MoO2I2* → MoO2I* + I* on the Si-terminated tetragonal MoSi2(112) surface by harmonic transition-state theory on optB88-vdW//rev-vdW-DF2 (remark: the same calculation in rev-vdW-DF2 missed its lab check on barriers; the surface itself rearranges; the barrier may be too low, as DFT didn't follow the whole path) -> log10 of the forward rate constant in s⁻¹ at 200 °C 11.5, log10 of the forward rate constant in s⁻¹ at 300 °C 11.6, log10 of the forward rate constant in s⁻¹ at 400 °C 11.8, log10 of the reverse rate coefficient in s⁻¹ per surface site at 300 °C, for unit coverages of the reacting species 2.5
reaction Rh(acac)(cod)* → Rh(cyclo[CH2CH2CHCHCH2CHCHCH])(acac)* + H* on Rh(111) precovered with 3.8 NH per nm², 1.57 nm² cell, acac: acetylacetonate, cod: 1,5-cyclooctadiene by harmonic transition-state theory on optB88-vdW//rev-vdW-DF2 (remark: the same calculation in rev-vdW-DF2 missed its lab check on clean surfaces' barriers; may be too fast, as any rise to the separated fragments isn't counted) -> log10 of the forward rate constant in s⁻¹ at 200 °C 3.2, log10 of the forward rate constant in s⁻¹ at 300 °C 4.9, log10 of the forward rate constant in s⁻¹ at 400 °C 6.1
the reaction Ru(CH2CHCHCH)(PhEt)* → Ru(PhEt)* + CH2CHCHCH* on Ru(10-15), PhEt: ethylbenzene by harmonic transition-state theory on RPBE//rev-vdW-DF2 -> log10 of the forward rate constant in s⁻¹ at 200 °C 9.4, log10 of the forward rate constant in s⁻¹ at 300 °C 10.1, log10 of the forward rate constant in s⁻¹ at 400 °C 10.5, log10 of the reverse rate coefficient in s⁻¹ per surface site at 300 °C, for unit coverages of the reacting species 8.8
reaction TaCp(CO)4* → Ta(cyclo[CCHCHCHCH])(CO)4* + H* on Al-terminated Al3Ta(110) by harmonic transition-state theory on optB88-vdW//rev-vdW-DF2 (remark: the same calculation in rev-vdW-DF2 missed its lab check on barriers) -> log10 of the forward rate constant in s⁻¹ at 200 °C -0.1, log10 of the forward rate constant in s⁻¹ at 300 °C 2.3, log10 of the forward rate constant in s⁻¹ at 400 °C 4.1, log10 of the reverse rate coefficient in s⁻¹ per surface site at 300 °C, for unit coverages of the reacting species -0.9, log10 of the probability of reaction per surface impingement from the gas at 300 °C -8.6
formation of Co(acac)* and acac* from Co(acac)2* on Co(0001), acac: acetylacetonate by harmonic transition-state theory on rev-vdW-DF2 (remark: this method missed its lab check on barriers; it probably has a faster way to split; only an estimate, as no saddle converged) -> log10 of the forward rate constant in s⁻¹ at 200 °C 0.1, log10 of the forward rate constant in s⁻¹ at 300 °C 2.2, log10 of the forward rate constant in s⁻¹ at 400 °C 3.7, log10 of the reverse rate coefficient in s⁻¹ per surface site at 300 °C, for unit coverages of the reacting species 2.4, log10 of the probability of reaction per surface impingement from the gas at 300 °C 0.0
the reaction Ni(CH2CHCH2)(Cp)* → Ni(CH2CHCH2)* + (Cp)* on Si-terminated NiSi2(111) by harmonic transition-state theory on optB88-vdW//rev-vdW-DF2 (remark: the same calculation in rev-vdW-DF2 missed its lab check on barriers; DFT didn't follow the whole path) -> log10 of the forward rate constant in s⁻¹ at 200 °C 9.0, log10 of the forward rate constant in s⁻¹ at 300 °C 9.7, log10 of the forward rate constant in s⁻¹ at 400 °C 10.2, log10 of the reverse rate coefficient in s⁻¹ per surface site at 300 °C, for unit coverages of the reacting species -1.3, log10 of the probability of reaction per surface impingement from the gas at 300 °C 0.0
CNH2_ads → NH2_ads + C_ads on TiSi2(131) (C54 structure, Si/Ti termination, a < b < c) by harmonic transition-state theory on optB88-vdW//rev-vdW-DF2 (remark: the same calculation in rev-vdW-DF2 missed its lab check on barriers; the surface itself rearranges) -> log10 of the forward rate constant in s⁻¹ at 200 °C 3.9, log10 of the forward rate constant in s⁻¹ at 300 °C 5.6, log10 of the forward rate constant in s⁻¹ at 400 °C 6.8, log10 of the reverse rate coefficient in s⁻¹ per surface site at 300 °C, for unit coverages of the reacting species 2.3
SiF(ads) + H(ads) → HF(ads) + Si(ads) on Si-terminated tetragonal WSi2(112) by harmonic transition-state theory on RPBE//rev-vdW-DF2 (remark: the surface itself rearranges) -> log10 of the forward rate constant in s⁻¹ at 200 °C, per site at unit coverages -7.1, log10 of the forward rate constant in s⁻¹ at 300 °C, per site at unit coverages -3.6, log10 of the forward rate constant in s⁻¹ at 400 °C, per site at unit coverages -1.1
the reaction Ti(CH3)Cl3* + H* → Ti(CH3)Cl2* + HCl* on Al-terminated γ-TiAl(110) by harmonic transition-state theory on rev-vdW-DF2 (remark: this method missed its lab check on barriers) -> log10 of the forward rate constant in s⁻¹ at 200 °C, per site at unit coverages -8.5, log10 of the forward rate constant in s⁻¹ at 300 °C, per site at unit coverages -4.5, log10 of the forward rate constant in s⁻¹ at 400 °C, per site at unit coverages -1.7, log10 of the reverse rate coefficient in s⁻¹ per surface site at 300 °C, for unit coverages of the reacting species 11.9
SiH3OCH3* → SiH2OCH3* + H* on the Si-terminated NbSi2(10-12) surface by harmonic transition-state theory on optB88-vdW//rev-vdW-DF2 (remark: the same calculation in rev-vdW-DF2 missed its lab check on barriers) -> log10 of the forward rate constant in s⁻¹ at 200 °C 13.0, log10 of the forward rate constant in s⁻¹ at 300 °C 13.1, log10 of the forward rate constant in s⁻¹ at 400 °C 13.1, log10 of the probability of reaction per surface impingement from the gas at 300 °C 0.0
H2(a) + I(a) → HI(a) + H(a) on Cu(111) by harmonic transition-state theory on rev-vdW-DF2 (remark: this method missed its lab check on barriers; probably too high; only an estimate, as no saddle converged) -> log10 of the forward rate constant in s⁻¹ at 200 °C, per site at unit coverages -2.4, log10 of the forward rate constant in s⁻¹ at 300 °C, per site at unit coverages -0.2, log10 of the forward rate constant in s⁻¹ at 400 °C, per site at unit coverages 1.3, log10 of the reverse rate coefficient in s⁻¹ per surface site at 300 °C, for unit coverages of the reacting species 12.8
CNH* → CN* + H* on the Si-terminated TaSi2(10-12) surface by harmonic transition-state theory on r2SCAN+rVV10//rev-vdW-DF2 (remark: the same calculation in rev-vdW-DF2 missed its lab check on barriers; the surface itself rearranges; the barrier may be far too high, as the path may not begin at the reactant's lowest pose) -> log10 of the forward rate constant in s⁻¹ at 200 °C 1.0, log10 of the forward rate constant in s⁻¹ at 300 °C 3.3, log10 of the forward rate constant in s⁻¹ at 400 °C 4.9, log10 of the reverse rate coefficient in s⁻¹ per surface site at 300 °C, for unit coverages of the reacting species 3.5
reaction W(CH3)2* + O* → W(CH2)(CH3)* + OH* on the W(110) surface by harmonic transition-state theory on RPBE//rev-vdW-DF2 -> log10 of the forward rate constant in s⁻¹ at 200 °C, per site at unit coverages -1.1, log10 of the forward rate constant in s⁻¹ at 300 °C, per site at unit coverages 1.3, log10 of the forward rate constant in s⁻¹ at 400 °C, per site at unit coverages 3.1, log10 of the reverse rate coefficient in s⁻¹ per surface site at 300 °C, for unit coverages of the reacting species 12.1
the reaction Ir(C2H5)Cl2* → IrCl2* + C2H5* on Ir(111) by harmonic transition-state theory on optB88-vdW//rev-vdW-DF2 (remark: the same calculation in rev-vdW-DF2 missed its lab check on barriers; only an estimate, as no saddle converged) -> log10 of the forward rate constant in s⁻¹ at 200 °C 8.7, log10 of the forward rate constant in s⁻¹ at 300 °C 9.4, log10 of the forward rate constant in s⁻¹ at 400 °C 9.8
reaction AlCl* → Al* + Cl* on Al-terminated θ-CuAl2(001) by harmonic transition-state theory on r2SCAN+rVV10//rev-vdW-DF2 (remark: the same calculation in rev-vdW-DF2 missed its lab check on barriers) -> log10 of the forward rate constant in s⁻¹ at 200 °C 10.0, log10 of the forward rate constant in s⁻¹ at 300 °C 10.4, log10 of the forward rate constant in s⁻¹ at 400 °C 10.7, log10 of the reverse rate coefficient in s⁻¹ per surface site at 300 °C, for unit coverages of the reacting species 8.0, log10 of the probability of reaction per surface impingement from the gas at 300 °C 0.0
CH3CH(CH3)NCHCHNC(CH3)CH3* → CH3CH(CH3)NCHCHNC(CH2)CH3* + H* on Al/Co-terminated CoAl(110) by harmonic transition-state theory on rev-vdW-DF2 (remark: this method missed its lab check on barriers; the program warned about an electronic state) -> log10 of the forward rate constant in s⁻¹ at 200 °C 7.0, log10 of the forward rate constant in s⁻¹ at 300 °C 8.2, log10 of the forward rate constant in s⁻¹ at 400 °C 9.0, log10 of the reverse rate coefficient in s⁻¹ per surface site at 300 °C, for unit coverages of the reacting species 0.7
the reaction H2O* + Cl* → HCl* + OH* on Mo(110) by harmonic transition-state theory on r2SCAN+rVV10//rev-vdW-DF2 (remark: the same calculation in rev-vdW-DF2 missed its lab check on barriers; the saddle is mainly another motion than the bond's breaking) -> log10 of the forward rate constant in s⁻¹ at 200 °C, per site at unit coverages -1.7, log10 of the forward rate constant in s⁻¹ at 300 °C, per site at unit coverages 0.7, log10 of the forward rate constant in s⁻¹ at 400 °C, per site at unit coverages 2.5, log10 of the reverse rate coefficient in s⁻¹ per surface site at 300 °C, for unit coverages of the reacting species 9.2
the reaction Al(Me-amd)(C2H5)* → Al(Me-amd)* + C2H5* on Al/Sc-terminated Al3Sc(111), Me-amd: N,N'-dimethylacetamidinate by harmonic transition-state theory on optB88-vdW//rev-vdW-DF2 (remark: the same calculation in rev-vdW-DF2 missed its lab check on barriers) -> log10 of the forward rate constant in s⁻¹ at 200 °C 0.7, log10 of the forward rate constant in s⁻¹ at 300 °C 2.8, log10 of the forward rate constant in s⁻¹ at 400 °C 4.3, log10 of the reverse rate coefficient in s⁻¹ per surface site at 300 °C, for unit coverages of the reacting species 7.6
the reaction Al(CH3CH(CH2)CH3)Cl2* → AlCl2* + CH3CH(CH2)CH3* on Al/Rh-terminated RhAl(110) by harmonic transition-state theory on optB88-vdW//rev-vdW-DF2 (remark: the same calculation in rev-vdW-DF2 missed its lab check on barriers; an earlier saddle may be higher) -> log10 of the forward rate constant in s⁻¹ at 200 °C 8.6, log10 of the forward rate constant in s⁻¹ at 300 °C 9.3, log10 of the forward rate constant in s⁻¹ at 400 °C 9.8, log10 of the reverse rate coefficient in s⁻¹ per surface site at 300 °C, for unit coverages of the reacting species 10.2, log10 of the probability of reaction per surface impingement from the gas at 300 °C 0.0
the reaction SiH2Cl2* → SiHCl2* + H* on Si-terminated HfSi(210) (axes b < c < a) by harmonic transition-state theory on RPBE//rev-vdW-DF2 (remark: it probably has a faster way to split) -> log10 of the forward rate constant in s⁻¹ at 200 °C 11.2, log10 of the forward rate constant in s⁻¹ at 300 °C 11.6, log10 of the forward rate constant in s⁻¹ at 400 °C 11.8, log10 of the reverse rate coefficient in s⁻¹ per surface site at 300 °C, for unit coverages of the reacting species 9.9, log10 of the probability of reaction per surface impingement from the gas at 300 °C -0.3
the reaction HI* + O* → OH* + I* on Al/Ir-terminated IrAl(110) by harmonic transition-state theory on rev-vdW-DF2 (remark: this method missed its lab check on barriers) -> log10 of the forward rate constant in s⁻¹ at 200 °C, per site at unit coverages 13.0, log10 of the forward rate constant in s⁻¹ at 300 °C, per site at unit coverages 13.0, log10 of the forward rate constant in s⁻¹ at 400 °C, per site at unit coverages 13.0, log10 of the reverse rate coefficient in s⁻¹ per surface site at 300 °C, for unit coverages of the reacting species 2.0
reaction Ni(iPr-amd)* → Ni* + iPr-amd* on Ni/Si-terminated NiSi(111), iPr-amd: N,N'-diisopropylacetamidinate by harmonic transition-state theory on optB88-vdW//rev-vdW-DF2 (remark: the same calculation in rev-vdW-DF2 missed its lab check on barriers; DFT didn't follow the whole path) -> log10 of the forward rate constant in s⁻¹ at 200 °C 0.2, log10 of the forward rate constant in s⁻¹ at 300 °C 2.4, log10 of the forward rate constant in s⁻¹ at 400 °C 3.9, log10 of the reverse rate coefficient in s⁻¹ per surface site at 300 °C, for unit coverages of the reacting species 2.4
the reaction CH3NHC* → CH3NC* + H* on Ni-terminated δ-Ni2Si(100) (axes b < a < c) by harmonic transition-state theory on r2SCAN+rVV10//rev-vdW-DF2 (remark: the same calculation in rev-vdW-DF2 missed its lab check on barriers) -> log10 of the forward rate constant in s⁻¹ at 200 °C 3.3, log10 of the forward rate constant in s⁻¹ at 300 °C 5.2, log10 of the forward rate constant in s⁻¹ at 400 °C 6.6, log10 of the reverse rate coefficient in s⁻¹ per surface site at 300 °C, for unit coverages of the reacting species 0.9
CH3NH* → CH2NH* + H* on the Si-terminated Mo3Si(110) surface by harmonic transition-state theory on r2SCAN+rVV10//rev-vdW-DF2 (remark: the same calculation in rev-vdW-DF2 missed its lab check on barriers) -> log10 of the forward rate constant in s⁻¹ at 200 °C 2.0, log10 of the forward rate constant in s⁻¹ at 300 °C 3.8, log10 of the forward rate constant in s⁻¹ at 400 °C 5.1, log10 of the reverse rate coefficient in s⁻¹ per surface site at 300 °C, for unit coverages of the reacting species 9.7
reaction Ru(acac)2* → Ru(acac)* + acac* on Ru/Si-terminated CsCl-type RuSi(110), acac: acetylacetonate by harmonic transition-state theory on optB88-vdW//rev-vdW-DF2 (remark: the same calculation in rev-vdW-DF2 missed its lab check on barriers; the surface itself rearranges; DFT didn't follow the whole path) -> log10 of the forward rate constant in s⁻¹ at 200 °C 3.4, log10 of the forward rate constant in s⁻¹ at 300 °C 5.0, log10 of the forward rate constant in s⁻¹ at 400 °C 6.2, log10 of the reverse rate coefficient in s⁻¹ per surface site at 300 °C, for unit coverages of the reacting species 7.1
AlI3* → AlI2* + I* on Al-precovered Al/Ni-terminated NiAl(110) (12.8 Al/nm²), A = 0.94 nm² by harmonic transition-state theory on RPBE//rev-vdW-DF2 (remark: may be too fast, as any rise to the separated fragments isn't counted) -> log10 of the forward rate constant in s⁻¹ at 200 °C 10.4, log10 of the forward rate constant in s⁻¹ at 300 °C 10.8, log10 of the forward rate constant in s⁻¹ at 400 °C 11.1, log10 of the probability of reaction per surface impingement from the gas at 300 °C 0.0
*Ti(N(CH3)2)2Cl2 + *AlI3 → *Ti(N(CH3)2)2Cl + *AlClI3 on Al3Ti(110) (Al-terminated) by harmonic transition-state theory on RPBE//rev-vdW-DF2 (remark: the program warned about an electronic state; only an estimate, as no saddle converged; further bonds break past the saddle) -> log10 of the forward rate constant in s⁻¹ at 200 °C, per site at unit coverages -2.3, log10 of the forward rate constant in s⁻¹ at 300 °C, per site at unit coverages 0.5, log10 of the forward rate constant in s⁻¹ at 400 °C, per site at unit coverages 2.5
CH3C(CH2)OH* → CH3C(CH)OH* + H* on Co/Si-terminated CoSi2(110) by harmonic transition-state theory on RPBE//rev-vdW-DF2 -> log10 of the forward rate constant in s⁻¹ at 200 °C 7.2, log10 of the forward rate constant in s⁻¹ at 300 °C 8.5, log10 of the forward rate constant in s⁻¹ at 400 °C 9.4, log10 of the reverse rate coefficient in s⁻¹ per surface site at 300 °C, for unit coverages of the reacting species 7.1, log10 of the probability of reaction per surface impingement from the gas at 300 °C -7.5
reaction Ti(C6H6)* → Ti(cyclo[CCHCHCHCHCH])* + H* on N/Ti-terminated TiN(100) by harmonic transition-state theory on optB88-vdW//rev-vdW-DF2 (remark: the same calculation in rev-vdW-DF2 missed its lab check on barriers) -> log10 of the forward rate constant in s⁻¹ at 200 °C -3.5, log10 of the forward rate constant in s⁻¹ at 300 °C -0.7, log10 of the forward rate constant in s⁻¹ at 400 °C 1.2, log10 of the reverse rate coefficient in s⁻¹ per surface site at 300 °C, for unit coverages of the reacting species 6.9
SiH3* → SiH2* + H* on Si/Ti-terminated Ti5Si3(0001) by harmonic transition-state theory on RPBE//rev-vdW-DF2 (remark: the program warned about an electronic state) -> log10 of the forward rate constant in s⁻¹ at 200 °C 5.5, log10 of the forward rate constant in s⁻¹ at 300 °C 6.8, log10 of the forward rate constant in s⁻¹ at 400 °C 7.7
the reaction PH3* → PH2* + H* on Al-terminated RuAl(100) by harmonic transition-state theory on optB88-vdW//rev-vdW-DF2 (remark: the same calculation in rev-vdW-DF2 missed its lab check on barriers; further bonds break past the saddle) -> log10 of the forward rate constant in s⁻¹ at 200 °C 7.9, log10 of the forward rate constant in s⁻¹ at 300 °C 8.9, log10 of the forward rate constant in s⁻¹ at 400 °C 9.6, log10 of the reverse rate coefficient in s⁻¹ per surface site at 300 °C, for unit coverages of the reacting species 2.3, log10 of the probability of reaction per surface impingement from the gas at 300 °C -2.4
the reaction CH3N(CH2)CH3* → CH3N(CH2)CH2* + H* on Ni(111) by harmonic transition-state theory on RPBE//rev-vdW-DF2 -> log10 of the forward rate constant in s⁻¹ at 200 °C 3.6, log10 of the forward rate constant in s⁻¹ at 300 °C 5.1, log10 of the forward rate constant in s⁻¹ at 400 °C 6.2, log10 of the reverse rate coefficient in s⁻¹ per surface site at 300 °C, for unit coverages of the reacting species 6.0